Task: estimate the HSE06 ΔSCF on r²SCAN geometries result for an O atom (of a hydroxyl; neighbours Ga at 2.00 Å (which has 5 O), In at 2.14 Å (6 O); H at 1.022 Å; 1.02 Å from the defect) at interstitial H (charge -1; as a hydroxyl; nearest metals In at 2.3 Å, Ga at 2.5 Å, Ga at 2.6 Å, Ga at 2.7 Å and Zn at 3.0 Å) in amorphous phase of In-Ga-Zn-O with 2:3:1 cation stoichiometry (remark: a learned potential made the glass; metals trap two of the electrons, and in HSE06 such forms are almost never as stable as charge +1; includes a lasting rearrangement of the glass; without the cell's charged background, about 0.2 eV higher per unit of positive charge).
Answer: O 1s XPS binding energy shift vs. the mean over O atoms in the defect-free film -0.08 eV

Q: What does rev-vdW-DF2 give for an ordered monolayer of the phosphonic acid C11H26NO3P (R-PO(OH)2 → RPO3H* + H*, R = 11-aminoundecyl, H* on a surface anion) on clean rutile SnO2(110) (2.33 molecules per square nanometre, with 1 in the computational cell) (remark: sensitive to the slab's thickness; protons moved, so the layer isn't quite the equation's product)?
A: The number of gauche dihedrals in the tail chains is 0 per cell, the average number of molecule–surface bonds is 2 per molecule and the average length of the bonds between the molecule's oxygen and surface tin is 2.07 Å.

Task: estimate the ωB97M-V/SMD//B3LYP-D4 result for the aqueous cleavage of the Si-N bond of Si(NH2)F2-NHSiH3 (a cluster model of silicon nitride) by F⁻ with NH4⁺ (3 further explicit waters, etchant at 1 mol/L, its parts already together, associative path) (remark: this method missed its lab check).
Answer: electronic energy of the entrance-channel complex relative to the separated-reactant asymptote -40.5 kJ mol⁻¹, first-intermediate (adduct) electronic energy relative to the free reactants -81.6 kJ mol⁻¹, electronic energy of TS2 (H transfer) relative to the separated reactants -53.6 kJ mol⁻¹, Eel(INT2, adduct) − Eel(separated reactants) -83.7 kJ mol⁻¹, electronic energy of the third transition state relative to the separated reactants, Si-O forms and H transfer -57.2 kJ mol⁻¹ and electronic energy of the third intermediate (an adduct) with respect to the isolated reactants -109.9 kJ mol⁻¹

Task: estimate the r²SCAN+rVV10 on rescaled rev-vdW-DF2 geometries result for H in place of one Al atom 4.7 Å below the Al(111) surface (H sits at the side of the vacancy, whose formation is included) (remark: the same calculation in rev-vdW-DF2 missed its lab check on pure metals).
Answer: H-for-Al substitution energy vs. ½ H2(g) and bulk Al 1.11 eV

Task: estimate the r²SCAN + transition-state theory with a kT/h prefactor result for a threefold-coordinated C adatom atop a second-layer C, bonded to three Si and carrying a dangling bond, near the SiO2/4H-SiC interface on the polar faces (0.5 Å into the amorphous SiO2 from interface 1, the Si face, (0001), of 4H-SiC against SiO2, total charge +1, reaction: among the atoms of C-H + H in a bond of the channel, a step that breaks C-H, Si-C and Si-H and forms C-Si and C-H) (remark: one path at one site in one model; a more direct path may be much lower; the same calculation in HSE06 missed its lab check).
Answer: log10 kf (kf in s⁻¹, ZPE-corrected) at 125 °C 2.8, log10 kf (kf in s⁻¹, ZPE-corrected) at 400 °C 7.2, log10 of the ZPE-corrected reverse rate constant in s⁻¹ at 125 °C -29.2 and log10 of the ZPE-corrected reverse rate constant in s⁻¹ at 400 °C -11.8

Q: What does optB88-vdW//rev-vdW-DF2 give for Cu(P(CH3)3)(acac) adsorbed on Al/Cu-terminated θ-CuAl2(101) (acac: acetylacetonate) (remark: the same calculation in rev-vdW-DF2 missed its lab check on binding energies; some starts fell apart, so it may be short-lived)?
A: The ΔG_ads (harmonic approximation, 200 °C, 10 Pa) is -1.38 eV, the ΔG_ads (harmonic approximation, 300 °C, 10 Pa) is -1.08 eV and the ΔG_ads (harmonic approximation, 400 °C, 10 Pa) is -0.78 eV.

Task: estimate the BEEF-vdW on rescaled rev-vdW-DF2 geometries result for one Sc-for-Al substitution 2.9 Å deep in NiAl(100) with Al termination (remark: the same calculation in rev-vdW-DF2 missed its lab check on pure metals).
Answer: segregation energy ΔE_seg referenced to a like site 5.7 Å beneath the surface (negative values favour this site) -0.23 eV

Q: What does RPBE//rev-vdW-DF2 give for the reaction MoO2Br2* → MoOBr2* + O* on Si-terminated Mo3Si(110) precovered with 7.4 Br per nm² (1.35 nm² cell) (remark: the layer rearranges into a higher form than its reference, and a lower one may exist; no saddle, and the path may rise further; the reactant is unbound in this method, so this means little)?
A: The top of the proposed energy profile, referenced to the adsorbed reactant is 2.84 eV.

Task: estimate the r²SCAN+rVV10//rev-vdW-DF2 result for Ru(CO)4 adsorbed on Ru(0001) with an O precoverage of 5.9 nm⁻² (surface cell area 1.02 nm²) (remark: the same calculation in rev-vdW-DF2 missed its lab check on clean surfaces).
Answer: surface binding energy of the adsorbate, Eb (negative if bound) -3.55 eV

Task: estimate the HSE06 on r²SCAN+rVV10 geometries result for the nonpolar orthorhombic Pbcn polymorph of Hf0.5Zr0.5O2 at cation fractions of 3.12% Sr and 6.25% Ta (zero external stress, random alloy modelled by one Zr15Hf14Ta2SrO64 SQS) (remark: not checked against measurements).
Answer: highest occupied state relative to that of the ferroelectric Pca2_1 phase (anion alignment) -0.27 eV and conduction-band offset relative to the polar Pca21 phase (anion-aligned) 0.26 eV

Q: What does PBEsol on HSE06 geometries give for Al-site vanadium in wurtzite AlN (charge -1, spin 3/2, about C1 symmetry, nucleus: Al with 4 N at 1.83 to 1.91 Å, 3.12 Å from the atom with the most spin) (remark: the isotropic part lacks core polarization)?
A: The ²⁷Al isotropic hyperfine coupling constant is 10.7 MHz and the ²⁷Al dipolar hyperfine coupling b (A∥ = a_iso + 2b) is 0.45 MHz.

Task: estimate the DFT (r2SCAN) result for a Ga atom (bonded to 4 O; to 5 O without the defect; 3.62 Å from the defect) at interstitial H (charge -1; as H on metal; nearest metals Ga at 1.7 Å, Zn at 1.7 Å, Ga at 2.4 Å, In at 2.9 Å and In at 2.9 Å) in amorphous In-Ga-Zn oxide (In:Ga:Zn = 3:2:1) (remark: not checked against measurements; a learned potential made the glass; usually not the lowest form at this charge; without the cell's charged background, about 0.2 eV higher per unit of positive charge; with the core hole its sign may differ).
Answer: Ga 1s binding energy shift without final-state effects, relative to the Ga average in the defect-free film -0.14 eV and change in the atom's initial-state Ga 1s binding energy on introducing the defect -0.04 eV